Task: estimate the r2SCAN result for an H atom (neighbours Ga at 1.68 Å (which has 4 O), In at 2.07 Å (5 O); nearest O at 2.48 and 2.50 Å) at an O vacancy holding two H (charge +2; as one H on metal and a hydroxyl; the missing O was bonded to 2 In, 1 Ga and 1 Zn; nearest metals Ga at 2.0 Å, In at 2.2 Å, Zn at 2.5 Å, In at 2.5 Å and Zn at 3.2 Å) in amorphous InGaZnO4 (remark: such values missed their lab check, which had only other elements; a learned potential made the glass).
Answer: quadrupole coupling C_Q of ²H 0.046 MHz and field-gradient asymmetry η 0.63